First-principles data

With ωB97M-V//ωB97X-D3(BJ), we obtain for gaseous AlF2(NH2) (name: amidodifluoroaluminium) (remark: not checked against measurements) an IE_ad of 10.21 eV, an electron affinity (adiabatic) of 0.20 eV and a vertical detachment energy (VDE) of the anion of 1.18 eV.
With PBE0-D3(BJ)//ωB97X-D3(BJ), we obtain for gaseous LaBr (name: lanthanum monobromide) (remark: not checked against measurements; a ground state's spin is unsure) an IE_ad of 5.66 eV, an EA_vert of 0.91 eV and an electron affinity (adiabatic) of 0.97 eV.
Calculations on gaseous IrF2Cl2 (name: dichlorodifluoroiridium) with r²SCAN-D4//ωB97X-D3(BJ) (remark: not checked against measurements; a ground state's spin is unsure) yield an IE_ad of 10.59 eV.
With PBE0-D3(BJ)//ωB97X-D3(BJ), we obtain for gaseous Fe(C2Me2)(CO)3 (name: (2-butyne)tricarbonyliron) (remark: not checked against measurements; a ground state's spin is unsure) an IE_ad of 7.09 eV.
Calculations on gaseous GaH3 (name: gallium trihydride) with B2GP-PLYP-D3(BJ)//ωB97X-D3(BJ) (remark: not checked against measurements) yield an AIE (cation is a loosely bound fragment complex) of 10.13 eV, an EA_vert of 0.11 eV, an electron affinity (adiabatic) of 0.22 eV and a vertical detachment energy (VDE) of the anion of 0.77 eV.
With ωB97M-V//ωB97X-D3(BJ), we obtain for gaseous BH2(PMe3) (name: dihydrido(trimethylphosphine)boron) (remark: not checked against measurements) an IE_ad of 5.76 eV.
Calculations on gaseous CH2F (name: fluoromethyl radical) with ωB97M-V//ωB97X-D3(BJ) yield an IE_ad of 8.95 eV and an electron affinity (adiabatic) of 0.22 eV.
With ωB97M-V//ωB97X-D3(BJ), we obtain for gaseous C7H9 (SMILES CC1=CC=[C]CC1) (remark: not checked against measurements; a ground state's spin is unsure) an IE_ad of 7.34 eV.
Calculations on gaseous Si(NMe2)(NEtMe) (name: (dimethylamido)(ethylmethylamido)silicon) with ωB97M-V//ωB97X-D3(BJ) (remark: not checked against measurements) yield an IE_ad of 7.45 eV.
Calculations on gaseous BClI (name: chloroiodoboron) with r²SCAN-D4//ωB97X-D3(BJ) yield an IE_ad of 7.15 eV.
With ωB97M-V//ωB97X-D3(BJ), we obtain for gaseous Fe(chd)(CO) (name: carbonyl(1,3-cyclohexadiene)iron) (remark: not checked against measurements; spin-contaminated) an IE_ad of 5.93 eV.
Calculations on gaseous (CF3)2CFCO with ωB97M-V//ωB97X-D3(BJ) (remark: not checked against measurements) yield an IE_ad of 8.42 eV.
Calculations on gaseous CH3OO (name: methylperoxyl radical) with CCSD(T)//ωB97X-D3(BJ) (remark: the ion is at best metastable) yield an IE_ad of 10.20 eV.
Calculations on gaseous GaCl2(NSi2H6) (name: dichloro(disilylamido)gallium) with ωB97M-V//ωB97X-D3(BJ) (remark: not checked against measurements) yield an IE_ad of 9.40 eV, an EA_vert of 0.11 eV, an electron affinity (adiabatic) of 1.70 eV and a vertical detachment energy (VDE) of the anion of 3.12 eV.
With r²SCAN-D4//ωB97X-D3(BJ), we obtain for gaseous GaH2(NH2) (name: amidodihydridogallium) (remark: not checked against measurements) an IE_ad of 9.02 eV.
Calculations on gaseous LaCl2(NH3) (name: amminedichlorolanthanum) with ωB97M-V//ωB97X-D3(BJ) (remark: not checked against measurements) yield an IE_ad of 5.09 eV.